Calculated properties

With DFT (r2SCAN), we obtain for ordered SiMo$_{0.5}$W$_{0.5}$O$_5$ [P$\bar{1}$, #2] an ω$_{max}$(Γ) of the simulation cell of 1092 cm⁻¹.

Calculations on Ca$_3$SrTaNbO$_9$ [P3m1, #156] with r²SCAN+D3(BJ) yield an ω$_{max}$(Γ) of the simulation cell of 898.0 cm⁻¹.

With DFT (PBEsol), we obtain for OsAlCl$_6$ [R$\bar{3}$m, #166] (remark: not the ground state) an ω$_{max}$(Γ) of the simulation cell of 396.0 cm⁻¹ and a maximum spin magnetic moment on a single atom of 0.633 Bohr magnetons.

Calculations on MnCr$_2$Se$_4$ [P$\bar{1}$, #2] (-1% isotropic strain within the (001) plane) with DFT (PBEsol) yield an ω$_{max}$(Γ) of the simulation cell of 283.9 cm⁻¹, a maximum spin magnetic moment on a single atom of 3.874 Bohr magnetons, an E$_{strained}$ − E$_{unstrained}$ of 1.222 meV/atom and a ⟨σ$_∥$⟩ (tension positive) of -1.056 GPa.

Calculations on Sr2CaB2O6 [C2/m] with r²SCAN+D4 yield an ω$_{max}$(Γ) of the simulation cell of 1269 cm⁻¹.

With DFT (PBEsol), we obtain for rock-salt CaO an ω$_{max}$(Γ) of the simulation cell of 274.2 cm⁻¹.

With hybrid DFT (HSE06), we obtain for ordered Al$_{0.5}$In$_{0.5}$P$_{0.5}$As$_{0.25}$Sb$_{0.25}$ [P1, #1] an ω$_{max}$(Γ) of the simulation cell of 425.9 cm⁻¹ and a ΔH$_{mix}$ relative to In$_4$P$_2$AsSb (I$\bar{4}$) and Al$_4$P$_2$AsSb (I$\bar{4}$) of 0.772 meV/atom.

With r²SCAN+D4, we obtain for Zn2Al3GaO8 [R-3m] an ω$_{max}$(Γ) of the simulation cell of 767.6 cm⁻¹ and a ΔH$_{mix}$ relative to ZnGa$_2$O$_4$ (Fd$\bar{3}$m) and ZnAl$_2$O$_4$ (Fd$\bar{3}$m) of 5.656 meV/atom.